Calculated properties

crystal  case  method  remark  result
free-standing (100) slab of polar orthorhombic (Pca21) HfO2 with 6 cation layers  polar axis c, with 1 H2O taken up on each face per 25 Å² cell  LDA on r2SCAN+rVV10 geometries  not checked against measurements  energy relative to the bulk monoclinic (P21/c) phase and free H2O at 0 K 130.5 meV per cation; energy of the crystal that it was cut from relative to the bulk monoclinic (P21/c) phase 48.6 meV per cation
slab model of the monoclinic Hf0.5Zr0.5O2 (-101) surface (P21/c, free-standing, 8 cation layers)  Hf and Zr in alternate planes, with 1 × (O replaced by 2 F) on each face per 35 Å² cell  r2SCAN+rVV10  not checked against measurements  effective coordination number in cation layer 1 (counted from the surface, mean of both faces) 5.6; effective coordination number in cation layer 2 (counted from the surface, mean of both faces) 6.7; effective coordination number in cation layer 3 (counted from the surface, mean of both faces) 6.7; effective coordination number in cation layer 4 (counted from the surface, mean of both faces) 6.7